Simulation summary

Within RPBE//rev-vdW-DF2, Rh(hfac)* + O* → Rh(CF₃C(O)CC(CF₃)O)* + OH* over Rh(100), hfac being hexafluoroacetylacetonate (hfac: hexafluoroacetylacetonate) (remark: this method puts whole depositions too far uphill; a bond is so stretched that an adsorbate may be little more than its pieces; a ligand is bound by another atom than usual) is found to have a reaction energy (each species adsorbed separately) of -0.15 eV.

Within LAK on r2SCAN geometries, an In atom (bonded to 5 O; 2.96 Å from the defect) at interstitial H (charge +1; as a hydroxyl; nearest metals Zn at 2.3 Å, Zn at 2.4 Å, Zn at 2.8 Å, Zn at 2.9 Å and In at 2.9 Å) in amorphous In-Ga-Zn-O (In:Ga:Zn = 1:3:6) (remark: such values missed their lab check, which had only other elements; a learned potential made the glass) is found to have a quadrupole coupling C_Q of ¹¹⁵In of 83 MHz.

Within r2SCAN+rVV10, antipolar Pbca Hf₀.₅Zr₀.₅O₂ co-doped with 3.12% La on the cation sublattice and 1.56% F on the anion sublattice (unstressed, disorder represented by a single Zr₁₆Hf₁₅LaO₆₃F quasirandom cell) is found to have an effective coordination number of O of 3.4, a mean bond length of O of 2.144 Å, an effective coordination number of F of 2.6 and a mean bond length of F of 2.221 Å.

Within r2SCAN, Si on P's site at the P core of the perfect 60° dislocation in InP (F-43m) (Burgers vector 1/2⟨110⟩, line along ⟨110⟩, glide plane (111), core structure: glide set, with a 5/7 ring and a single period, one defect per 16.7 Å of line) (remark: this method missed its lab check in Si; includes the potential of a charged line, which depends on the cell) is found to have a binding energy to the dislocation (positive if they attract, Fermi level 0.53 eV above the valence band) of 1.47 eV and a binding energy to the dislocation (positive if they attract, Fermi level 0.89 eV above the valence band) of 0.75 eV.

SiH3Cl adsorbed on Ni/Si-terminated NiSi(111) precovered with 1.9 Me-amd per nm² (1.54 nm² cell, Me-amd: N,N'-dimethylacetamidinate) was studied in rev-vdW-DF2 (remark: this method missed its lab check on clean surfaces; an adsorbed state may be short-lived; the search may have missed a lower arrangement of the layer), where its adsorption energy (negative if bound) equals -0.49 eV.

Within DD-PBE0 on HSE06 geometries, P on Si's site next to a vacancy of Hf in HfSiO4 (I41/amd) (charge 0, spin 1/2, about C1 symmetry, nucleus: P with 4 O at 1.50 to 1.56 Å, part of the defect, 4.4 Å from the atom with the most spin) (remark: this charge is never the stable one; the isotropic part lacks core polarization) is found to have an isotropic ³¹P hyperfine coupling a of -0.27 MHz and an axial ³¹P hyperfine coupling b (A∥ = a + 2b) of 0.35 MHz.

A Cu-on-Mg substitution (Cu_Mg) in ordered Mg₀.₁₂₅Zn₀.₈₇₅Se (F4̄3m) (ordered alloy) was studied in r2SCAN with HSE06 band edges + a polaron self-interaction correction (remark: this method missed its lab check on levels), where its zero phonon line (electron capture at charge 0) equals 1.22 eV, its relaxation energy (electron capture at charge 0) equals 0.19 eV, its mean phonon energy (electron capture at charge 0) equals 23 meV, its lower bound on the Huang Rhys factor (electron capture at charge 0) equals 8.2, its classical barrier to nonradiative capture (electron capture at charge 0) equals 1.41 eV and its emission width at 300 K (electron capture at charge 0) equals 0.24 eV.

Within r2SCAN with HSE06 band edges, a vanadium-on-Al substitution in luzonite-type Ga₀.₇₅Al₀.₂₅As (ordered alloy) (remark: less sure for a partly filled d or f shell; this method missed its lab check) is found to have a transition level above valence band (0/-1) of 1.48 eV and a transition level below conduction band (0/-1) of 0.19 eV.

free-standing 1T-SnS₂ monolayer with an Ni interstitial inside the layer was studied in HSE06 (remark: the same atoms are lower as another defect; such sites, shapes and spins missed their lab check), where its net spin moment (charge +2) equals 2 μB and its Bader charge of the Ni atom (charge +2) equals 0.87 e.

Interstitial Fe in Si2CN4 (Aea2) was studied in DD-RSH-CAM (remark: a lower state may be missing; this method missed its lab check on levels), where its emission width at 300 K (hole capture at charge +1) equals 1.11 eV.

A Ga atom (bonded to 3 N at 1.99 to 2.05 Å; 1.8 Å from the defect's centre; 0.6 Å into the GaN from the interface at the Ga face (0001) of GaN) at an O vacancy (charge 0; 1.1 Å into the amorphous Al2O3 from the interface at the Ga face (0001) of GaN) in a stack of Al₂O₃ film on the GaN(0001) substrate was studied in r2SCAN ΔSCF on HSE06 geometries (remark: atoms' shifts narrowly missed their lab check; one small model of the interface; the glass has partly ordered), where its core-level Ga 2p binding-energy shift (relative to the mean line inside the GaN without the defect) equals -0.19 eV.

The H–Ca complex (Hᵢ–Ca_Ga) in monoclinic gallium sesquioxide (charge +1, spin 1/2, on the Ga site with 6 O at a mean 2.00 Å, about C1 symmetry, nucleus: Ga with 6 O at 1.94 to 2.07 Å, 4.39 Å from the atom with the most spin) was studied in r2SCAN on HSE06 geometries, where its quadrupole coupling eQVzz/h of ⁶⁹Ga equals 12.5 MHz and its net spin on the atom (in its Voronoi cell) equals 0.000 electrons.

H_i at the SiO₂/GaN interface for both polarities of GaN (1.8 Å into amorphous SiO₂ from interface 1, Ga face (0001) of GaN against SiO₂, bonded to 1 O at charge +1 and to 1 Si at charge -1) was studied in HISS (remark: one site in one model; includes a wider rearrangement of the stack; its depth differs with its charge; the same calculation in HSE06 missed its lab check), where its transition level above valence band of GaN (+1/-1) equals 3.00 eV.

Within r2SCAN, interstitial H near the orthorhombic Hf₀.₅Zr₀.₅O₂(100)/amorphous Al₂O₃ interface (1.4 Å into the orthorhombic Hf0.5Zr0.5O2 from interface 1, bonded to 1 O + 1 Zr at charge +1, bonded to 2 Hf + 1 Zr at charge -2) (remark: one site in one model; a metastable level in HSE06; the H stays a proton, with its electrons on the stack's own atoms; the same calculation in HSE06 missed its lab check) is found to have a transition level above valence band of orthorhombic Hf0.5Zr0.5O2 (0/-1) of 1.88 eV.

Within DD-r2SCAN, a Mn-on-B substitution (Mn_B) in boron nitride (F4̄3m) (overall spin moment 2 μB when the defect charge is +2, 1 μB when it is +1) (remark: such values missed their lab check) is found to have a relaxation energy (charge +2, from the geometry of charge +1) of 0.35 eV, a Huang Rhys factor (charge +2, from the geometry of charge +1) of 2.8, an effective phonon energy (charge +2, along the +2/+1 configuration coordinate) of 102 meV, a relaxation energy (charge +1, from the geometry of charge +2) of 0.37 eV, a Huang Rhys factor (charge +1, from the geometry of charge +2) of 2.9 and an effective phonon energy (charge +1, along the +2/+1 configuration coordinate) of 110 meV.

The H–F complex (Hᵢ–F_O) in α-aluminum(III) oxide (R3̄c) (total spin moment of 1 μB in the -1 charge state and 0 μB in the -2 charge state, with a metastable structure in the -1 charge state) was studied in HISS (remark: one charge is never the lowest (negative U); it has rearranged away from the named sites; such values missed their lab check), where its emission width at 0 K (hole capture at charge -2) equals 0.79 eV.

Within r2SCAN+rVV10//rev-vdW-DF2, Al(C₂H₅)₃ adsorbed on Al-terminated D023-ZrAl₃(110) (remark: the same calculation in rev-vdW-DF2 missed its lab check on binding energies; some starts fell apart, so it may be short-lived) is found to have a harmonic free energy of adsorption at 10 Pa (200 °C) of -0.07 eV, a harmonic free energy of adsorption at 10 Pa (300 °C) of 0.23 eV and a harmonic free energy of adsorption at 10 Pa (400 °C) of 0.52 eV.

Si randomly substituted for Zr in zirconium disilicide (Cmcm) (mean over directions with stationary atoms, defect-to-lattice-site ratio 11.8:100, or 35% of the zirconium positions) was studied in LDA + Kubo-Greenwood on PBEsol geometries (remark: the lattice partly rebuilt itself on relaxing; not fully relaxed), where its residual resistivity equals 150 μΩ cm and its residual resistivity per defect concentration equals 13 μΩ cm per % of sites.

Within DD-r2SCAN, a La-on-Zr substitution (La_Zr) in ordered Hf₀.₅Zr₀.₅O₂ (Pc) (overall spin moment 2 μB when the defect charge is +1, 1 μB when it is 0) (remark: the same atoms are lower as another defect; the host itself traps this carrier about as well) is found to have a transition level above valence band (+1/0) of 0.91 eV and a transition level below conduction band (+1/0) of 5.42 eV.

Hf(N(CH3)2)3 adsorbed on Si-terminated HfSi(210) (axes b < c < a) was studied in r2SCAN+rVV10//rev-vdW-DF2 (remark: the same calculation in rev-vdW-DF2 missed its lab check), where its formation energy (against Hf(s), CH4(g), NH3(g) and H2(g)) equals 1.89 eV.

Within r2SCAN-D4//ωB97X-D3(BJ), the gas-phase dissociative electron attachment e⁻ + LaH(iPr)2 → La(iPr)2 + H⁻ (remark: not checked against measurements) is found to have a thermochemical threshold energy at 0 K of 2.19 eV.

Within transition-state theory on PBEsol with r2SCAN+rVV10's prefactor, a single Nb adatom at a close-packed step of W(110) (remark: the same calculation in r2SCAN+rVV10 missed its lab check on barriers) is found to have a rate per path of descending the step by a hop (25 °C) of 4.9e-21 s⁻¹, a rate per path of descending the step by a hop (100 °C) of 1.9e-14 s⁻¹, a rate per path of descending the step by a hop (250 °C) of 6.1e-07 s⁻¹ and a rate per path of descending the step by a hop (400 °C) of 0.0089 s⁻¹.

Within PBEsol on HSE06 geometries, a Ru-on-Ti substitution (Ru_Ti) in rutile titanium(IV) oxide (charge +1, spin 3/2, about D2h symmetry, nucleus: O with 3 Ti at 1.95 to 1.97 Å, 3.55 Å from the atom with the most spin, mean of 4 alike) is found to have an isotropic ¹⁷O hyperfine coupling a of -0.45 MHz, an axial ¹⁷O hyperfine coupling b (A∥ = a + 2b) of 0.30 MHz, a quadrupole coupling eQVzz/h of ¹⁷O of 1.05 MHz and a net spin on the atom (in its Voronoi cell) of 0.009 electrons.

Within PBEsol, the band of the bend of OH bonded to Si (mixed with the Si-O stretch of OH bonded to Si; one mode per cell) at the reacting site after the step O-MoCl4* + H2S → O-MoCl3(SH)* + HCl (earlier: MoCl5 binds at O-H and loses Cl as HCl) on α-cristobalite SiO₂(101) with a single-silanol density of 4.9 nm⁻² (A_cell = 1.6 nm²) (remark: not checked against measurements; the product may have lower forms) is found to have an infrared intensity (per cell, field normal to the surface) of 15 km/mol.

Within HSE06 ΔSCF on r2SCAN geometries, a Zn atom (neighbours O at 1.98, 2.02, 2.02 and 2.49 Å; H at 1.71 Å; nearest metal Zn at 3.12 Å; 1.71 Å from the defect) at interstitial H (charge -1; as H on metal; nearest metals Zn at 1.7 Å, In at 1.9 Å, In at 2.8 Å, Zn at 2.8 Å and Zn at 2.9 Å) in amorphous In-Zn oxide (In:Zn = 1:5) (remark: not checked against measurements; a learned potential made the glass; usually not the lowest form at this charge; without the cell's charged background, about 0.2 eV higher per unit of positive charge) is found to have a core-level Zn 2p binding-energy shift (relative to its element's mean in the defect-free film) of -0.30 eV.

Within HSE06 on r2SCAN geometries, an O atom (bonded to 1 In and 2 Ga at 1.89 to 2.12 Å) in amorphous In-Ga oxide (In:Ga = 2:1) (defect-free, quenched sample 6) (remark: such values missed their lab check; a learned potential made the glass) is found to have a quadrupole coupling C_Q of ¹⁷O of 4.90 MHz.

a single Na adatom on Si(111), with one F on each top Si atom was studied in rev-vdW-DF2 (remark: the same calculation in r2SCAN+rVV10 missed its lab check on metal adatoms; an idealized termination), where its adsorption energy from the free atom (negative if bound) equals -2.274 eV.

the gas-phase protolysis Ta((CH3)3CN)(N(CH3)2)3 + HCOOH → Ta((CH3)3CN)(N(CH3)2)2(HCOO) + HN(CH3)2 was studied in collision theory for hard spheres 5 Å across (remark: not checked against measurements; no saddle was found, and the real rate may be far lower), where its log10 of an upper bound on the rate constant in cm³ molecule⁻¹ s⁻¹ (100 °C, high-pressure limit) equals -9.5, its log10 of an upper bound on the rate constant in cm³ molecule⁻¹ s⁻¹ (200 °C, high-pressure limit) equals -9.4, its log10 of an upper bound on the rate constant in cm³ molecule⁻¹ s⁻¹ (300 °C, high-pressure limit) equals -9.4 and its log10 of an upper bound on the rate constant in cm³ molecule⁻¹ s⁻¹ (400 °C, high-pressure limit) equals -9.3.

Within rev-vdW-DF2, BF3 adsorbed on Pt(111) (remark: this method missed its lab check) is found to have an adsorption energy (negative if bound) of -0.20 eV and a formation energy (against HF(g), BH3(g) and H2(g)) of -4.35 eV.

The reaction I(g) → I(surface) on reconstructed C54 TiSi₂(001) slab with 0.6 I per nm² adsorbed (A = 1.57 nm² per surface cell) was studied in RPBE//r2SCAN+rVV10 (remark: not checked against measurements), where its mean reaction energy (from zero up to this coverage) equals -2.39 eV.

wurtzite GaN with Ca on 18.8% of the cation sites and compensating vacancies on 6.25% of the N sites (stress-free, one quasi-random Ga39Ca9N45 cell, single domain) was studied in PBEsol (remark: the same calculation in r2SCAN+rVV10 missed its lab check; the gap is narrow, which makes responses unsure), where its piezoelectric constant d33 equals 7.1 pm/V, its piezoelectric constant d31 equals -3.2 pm/V, its piezoelectric constant d15 equals -5.5 pm/V and its piezoelectric constant d33,f of a clamped film (along c) equals 4.85 pm/V.

Within r2SCAN ΔSCF on r2SCAN+rVV10 geometries, a Cl atom (in Cl2Zr; bonded to Zr, and to Si of the surface) of reacted ZrCl4 (split into Cl2Zr (on N and Si) and 2 × Cl (on Si)) on bare β-Si3N4(10-10) (coverage 0.76 per nm²) (remark: not checked against measurements; other products may be lower) is found to have a core-level Cl 2p3/2 binding-energy shift (relative to Cl bonded to Zr in gaseous ZrCl4) of 0.55 eV, an initial-state part of the Cl 2p3/2 shift (relative to Cl bonded to Zr in gaseous ZrCl4) of 1.69 eV and a final-state (screening) part of the Cl 2p3/2 shift (relative to Cl bonded to Zr in gaseous ZrCl4) of -1.14 eV.